We ran BLYP on hexagonal WMoN₂ (space group P6̄m2, #187) (ε_biax = -1% in the (0001) plane) and found that its calculated band gap is 0.00 eV.
We ran HSE06@PBE on monoclinic GeSiO₄ (space group C2, #5) (+1.6% (001) biaxial strain, out-of-plane dimension fixed) and found that its calculated band gap is 6.43 eV.